formula & system & theory & remark & result \\
\hline
reaction Al(N(CH3)2)3* → Al(N(CH3)2)2* + N(CH3)2* on Al/Sc-terminated Al3Sc(111) precovered with 2.5 (Cp) per nm² & 2.03 nm² cell & r²SCAN+rVV10//rev-vdW-DF2 & the same calculation in rev-vdW-DF2 missed its lab check on clean surfaces' barriers; the surface itself rearranges & forward activation barrier from the adsorbed reactant 0.86 eV; apparent activation energy relative to the gas-phase reactant -0.32 eV; change in transition-state energy from the clean surface, with both energies relative to the gas 1.30 eV \\
Al$_{2}$O$_{3}$ on InGaZn$_{4}$O$_{7}$ (both amorphous) & Al atom (bonded to 3 O at 1.76 to 1.78 Å and 1 N at 1.89 Å; bonded to the added N; 5.2 Å into the amorphous Al2O3 from the interface) at an O vacancy with added N (charge +1; 5.3 Å into the amorphous Al2O3 from the interface) in a stack & HSE & one small model of the interface & ground-state intrinsic atomic orbital (IAO) charge on the aluminum atom 1.34 e \\